With r²SCAN, we obtain for orthorhombic Gd₂W₃O₁₂ in Pbcn, No. 60 a calculated band gap of 5.1 eV.